Calculated properties

Within SevenNet-l3i5 (machine-learned potential), Sr2HfZrO6 (strontium hafnium zirconium oxide) (Pmna) is found to have a highest zone-centre vibration of the computed cell of 788.1 cm⁻¹ and an energy relative to the C2/m order of 1.595 meV/atom.
Within DFT-PBE, SnO (R-3m) (on the lattice of NiO) is found to have a highest zone-centre vibration of the computed cell of 549.9 cm⁻¹.
Within PET-OMat-S (machine-learned potential), GaMnS2I (P2/m) is found to have a highest zone-centre vibration of the computed cell of 340.8 cm⁻¹.
NaAg2PS4 (P-42c) was studied in PBE+D4 (remark: doubtful), where its highest zone-centre vibration of the computed cell equals 533.6 cm⁻¹.